Calculated properties

decomposition of surface-bound HCOOH to surface-bound HCOO and H on Ir(211) with 12.8 coadsorbed F atoms per nm², slab cell with a surface area of 1.09 nm² / RPBE//rev-vdW-DF2 (remark: not checked against measurements) / reaction energy at infinite separation of the adsorbed species 1.41 eV
the reaction HCOO* → HCO* + O* on Rh(100) / r2SCAN+rVV10//rev-vdW-DF2 (remark: not checked against measurements) / reaction energy at infinite separation of the adsorbed species -0.17 eV